Formula & Theory & Remark & Em of the substitutional Ca–Rh vacancy pair [eV] \\
\hline
calcium diffusing through bulk rhodium & RPBE & the same calculation in r2SCAN missed its lab check & 1.67 \\